Calculated properties

Nb₃Al₂C in P4₁32, Cr(Nb), 8.33% Cr doping by HSE06 (remark: doubtful: the moment doesn't fit the electron count, so bands are partly filled on this k-mesh) => theoretical gap between filled and empty levels 0.000 eV, net spin moment of the cell 2 μB, largest spin moment on one atom 2.982 μB